Calculated properties

| Formula | Case | Functional | Remark | Result |
|---|---|---|---|---|
| a (001) superlattice of anatase TiO2 and GeO2 | 5 and 1 cation planes in turn, stress-free, space group I-4m2, the ideal anatase cell's axes a ≤ b, single domain at 0 K and fixed strain | r2SCAN+rVV10 with PBEsol's Born charges and ε∞ | this method missed its lab check | dielectric constant κ normal to the layers, averaged over the field range ±1 MV/cm 20.0; polarization change ΔP⊥ under 1 MV/cm applied normal to the layers 1.68 μC/cm²; energy storage density at 1 MV/cm perpendicular to the layers 0.84 J/cm³ |
| Y-doped rutile TiO2 with 1 Y replacing Ti and 1 interstitial Li per 16 formula units | lowest arrangement found, stress-free, space group P1, the ideal rutile cell's axes a ≤ b, single domain at 0 K and fixed strain | r2SCAN+rVV10 with PBEsol's Born charges and ε∞ | this method missed its lab check; the rutile cell can't hold a distortion that may lower it; undoped rutile TiO2 comes out much too soft | c-axis large-signal dielectric constant κ for a ±1 MV/cm field swing 197; P_ind (1 MV/cm, c axis, stiffer polarity) 17.18 μC/cm²; stored energy per unit volume at 1 MV/cm applied along c in the stiffer sense 8.37 J/cm³; ΔPc at 1 MV/cm (E ∥ c, softer sense) 17.52 μC/cm²; stored energy density at 1 MV/cm along c (softer field polarity) 8.49 J/cm³ |
| (La, Al) co-substituted perovskite BaTiO3 (6 La on Ba sites and 6 Al on Ti sites per 8 formula units) | one quasi-random cell, stress-free, space group Ama2, pseudocubic axes a ≤ b ≤ c, single domain at 0 K and fixed strain | DFT-LDA | not checked against measurements | εr along a between E = −1 and +1 MV/cm 37.6; induced dipole moment per unit volume along a at 1 MV/cm 3.24 μC/cm²; energy storage density at 1 MV/cm along the a axis 1.62 J/cm³ |
| rutile TiO2 with 2 In for Ti and 1 W for Ti in 16 formula units | lowest arrangement found, stress-free, space group P1, the ideal rutile cell's axes a ≤ b, single domain at 0 K and fixed strain | DFT-LDA | the same calculation in r2SCAN+rVV10 missed its lab check; the rutile cell can't hold a distortion that may lower it; undoped rutile TiO2 comes out much too soft | c-axis large-signal dielectric constant κ for a ±1 MV/cm field swing 195; P_ind (1 MV/cm, c axis, stiffer polarity) 16.10 μC/cm²; stored energy per unit volume at 1 MV/cm applied along c in the stiffer sense 7.74 J/cm³; ΔPc at 1 MV/cm (E ∥ c, softer sense) 18.25 μC/cm²; stored energy density at 1 MV/cm along c (softer field polarity) 9.08 J/cm³ |